Computed values

MgRhCoSi (F-43m)
functional: r²SCAN
volume: 12 Å³/atom

CoVO4 (C2/m, #12), (100) surface, 5.5 Å film
functional: LDA
remark: doubtful: it includes the strain energy of another functional's geometry
surface energy σ: 1.1 J/m^2

In4NP3 (P3m1), (11-20) surface, 10.0 Å film
functional: r²SCAN
electron affinity χ: 4.5 eV

Co3Si (P6_3/mmc, #194)
functional: LDA
N(E) within ~0.4 eV of E_F: 1.387 states/eV per atom

face-centered cubic Ru, (110) surface, 16.0 Å film
functional: r2SCAN+SOC
WF: 4.4 eV
experimental value: Ru (P63/mmc): work function = 4.73 eV (contact potential difference)

Ge3Se2Te (P21/m), (010) surface, 10.1 Å film
functional: GGA-PBEsol
surface energy σ: 0.4 J/m^2

PdCu2In (P4/mmm, #123), neutral missing Cu atom (VCu), 32-atom cell, from the pure elements
functional: TM
remark: doubtful: it includes the strain energy of another functional's geometry
formation energy: 0.8 eV

Au4Ag (I4/m), Zn substituting for Ag, 25% Zn
functional: r²SCAN
a-axis length: 6.467 Å
unit cell dimension c: 4.147 Å
avg. dopant–NN distance (12 neighbors): 2.872 Å
atomic volume change ΔΩ/Ω_0: -0.763 %

TaNb3O8 (Immm, #71), (001) surface, 7.0 Å film
functional: r²SCAN
remark: doubtful: the cell may not be fully relaxed
N(E) within ~0.2 eV of E_F: 0.580 states/eV per atom

BaAg5Ga2 (Immm, #71), (010) surface, 11.3 Å film
functional: WC
WF: 3.3 eV

Sc4CBi2 (I4/mmm)
functional: HISS+SOC
N(E) within ~0.4 eV of E_F: 0.628 states/eV per atom

Ni6SiS2 (I4mm, #107), (100) surface, 3.5 Å film
functional: r2SCAN+rVV10
WF: 4.8 eV

Ta4FeZn (P4/mcc, #124)
functional: LDA
N(E) within ~0.4 eV of E_F: 1.078 states/eV per atom

BaSrPdGa (R3m), (11-20) surface, 4.4 Å film
functional: N12-SX
N(E) within ~0.2 eV of E_F: 0.560 states/eV per atom

Au4InBi (Cmcm, #63)
functional: PET-MAD-S 1.6 (machine-learned potential)
bulk modulus K: 92 GPa

MgHg3S4 (P-4m2, #115)
functional: r2SCAN50
calculated band gap: 3.4 eV